DFT results

revTPSS gives a neutral Al_{Sc} center in C15 Al₂Sc (24-atom simulation cell) a density of states within about 0.4 eV of the Fermi energy of 0.510 states/eV per atom.
DFT (PBE) predicts that a neutral Brᵢ center in Sc₂PBr₃ in P4/mmm (24-atom simulation cell) has a density of states within about 0.4 eV of the Fermi energy of 0.242 states/eV per atom.
DFT (PBE) gives a neutral N interstitial in MoIr in P-6m2 (36-atom cell) a density of states within about 0.4 eV of the Fermi energy of 0.735 states/eV per atom.
DFT (PBE) gives Ni₂ScSi₂ in I4/mmm (remark: doubtful: the average over energy may be far from the value at the Fermi level itself, and can even change the other way) a density of states within about 0.4 eV of the Fermi energy of 0.637 states/eV per atom.
DFT (r2SCAN) predicts that a N_{C} center in rock salt hafnium carbide (1-in-16 replacement) has a density of states within about 0.4 eV of the Fermi energy of 0.121 states/eV per atom.
DFT (LDA) predicts that NbTi3O8 in Pmm2 has a density of states within about 0.4 eV of the Fermi energy of 0.491 states/eV per atom.
DFT (PBE) gives a vanadium atom occupying a hafnium lattice site in hafnium disilicide in Fddd (1-in-12 replacement) a density of states within about 0.4 eV of the Fermi energy of 0.316 states/eV per atom.
r²SCAN+SOC gives a neutral V_{Ta} center (6-fold site) in MoTaN₂ in P3 (36-atom simulation cell) a density of states within about 0.4 eV of the Fermi energy of 0.359 states/eV per atom.